Simulation summary

Crystal  Case  Functional  Result
the reactant complex of the gas-phase abstraction Ru(CH2CHCH2)2(cod) + H → Ru(cyclo[CH2CH2CHCHCH2CHCHCH])(CH2CHCH2)2 + H2  doublet; cod: 1,5-cyclooctadiene  ωB97X-D3(BJ)  scissile C–H bond distance 1.10 Å; C-H MBO (bond broken on reaction) 0.94; hydrogen–hydrogen distance for the bond formed by the reaction 2.44 Å; Mayer bond index for the H-H bond formed by the reaction 0.00
gas-phase abstraction Ni(Me-amd)2 + OH → Ni(CH3NC(CH3)NCH2)(Me-amd) + H2O  Me-amd: N,N'-dimethylacetamidinate  ωB97X-D3(BJ)  length of the first reactant's carbon–hydrogen bond undergoing reaction 1.11 Å; Mayer bond order of the reacting C-H bond in the first reactant 0.95; first reactant's Hirshfeld charge on nickel 0.18 e; q_Hirshfeld(C) at the reaction site in the first reactant -0.07 e